DFT results

Within RPA@r2SCAN, ceria (CeO2) [Fm-3m] is found to have a formation enthalpy of -3.7 eV/atom. Measurements on it find a formation enthalpy of -1088.7 kJ/mol (cerianite, 298.15 K).
Within MACE-MPA-0 (machine-learned potential), BaAgPO₄ [I4̄, no. 82] is found to have a formation enthalpy of -2.3 eV/atom.
Sn7C [P-43m] was studied in r²SCAN, where its formation enthalpy equals 0.4 eV/atom.
BeAg₂GeS₄ [I4̄, no. 82] was studied in HSE (remark: doubtful: it includes the strain energy of another functional's geometry), where its formation enthalpy equals -0.5 eV/atom.